Computed values

crystal  space group  method  ΔE relative to the P-6m2 configuration [meV per atom]
CoAg  Pmma  EAM (force field)  -20.41